{"formula": "6R-TaS2", "case": "In_Ta center (site 1 of 2), 1/8 substitution", "xc": "HSE", "density of states N(E) averaged over approximately E_F ± 0.4 eV [states/eV per atom]": 0.343}
{"formula": "Ta4CuGa", "sg": "I422", "case": "Co_Cu center, 1/4 substitution", "xc": "r²SCAN+rVV10", "density of states N(E) averaged over approximately E_F ± 0.4 eV [states/eV per atom]": 0.700}
{"formula": "HfZrSnN", "sg": "P-6m2", "case": "neutral Zr_i center, cell size N_atoms = 32", "xc": "HISS", "density of states N(E) averaged over approximately E_F ± 0.4 eV [states/eV per atom]": 0.337}
{"formula": "HfFe2Al", "sg": "P4/mmm", "case": "neutral Hf vacancy, 32-atom cell", "xc": "GGA-PBEsol", "density of states N(E) averaged over approximately E_F ± 0.4 eV [states/eV per atom]": 0.912, "spin polarization around the Fermi energy [%]": -43.90, "total magnetic moment per cell [Bohr magnetons]": 11.16, "largest atomic spin magnetic moment [Bohr magnetons]": 1.459}
{"formula": "InGa2N2As", "sg": "P3m1", "xc": "SCAN", "density of states N(E) averaged over approximately E_F ± 0.4 eV [states/eV per atom]": 0.076}
{"formula": "NbNiSi", "sg": "Imma", "case": "neutral V_Nb center, cell size N_atoms = 36", "xc": "HSE", "density of states N(E) averaged over approximately E_F ± 0.4 eV [states/eV per atom]": 0.456}
{"formula": "ordered Zr0.5Ti0.5Se2", "sg": "P2/m", "xc": "LDA", "density of states N(E) averaged over approximately E_F ± 0.4 eV [states/eV per atom]": 0.316}
{"formula": "U2Co2Sn", "sg": "P4/mbm", "xc": "MS0", "remark": "doubtful", "density of states N(E) averaged over approximately E_F ± 0.4 eV [states/eV per atom]": 1.682, "spin polarization around the Fermi energy [%]": 57.92, "largest atomic spin magnetic moment [Bohr magnetons]": 1.387}
{"formula": "Mg2Rh", "sg": "Cmcm", "case": "neutral Mg vacancy (12-fold site), 36-atom cell", "xc": "r²SCAN+D3(BJ)-ATM", "density of states N(E) averaged over approximately E_F ± 0.4 eV [states/eV per atom]": 0.306}
{"formula": "Hf6BGe2", "sg": "P31m", "case": "neutral V_Hf center (11-fold site), cell size N_atoms = 27", "xc": "r²SCAN", "density of states N(E) averaged over approximately E_F ± 0.4 eV [states/eV per atom]": 0.671}
{"formula": "Ga5AlN3As3", "sg": "P31m", "case": "Sn substituting for As (next to 1 Al and 3 Ga), 1 in 9", "xc": "r²SCAN", "density of states N(E) averaged over approximately E_F ± 0.4 eV [states/eV per atom]": 0.152}
{"formula": "Mg2Au4Sn", "sg": "C2/m", "case": "neutral Sn vacancy, 42-atom cell", "xc": "HSE", "density of states N(E) averaged over approximately E_F ± 0.4 eV [states/eV per atom]": 0.260}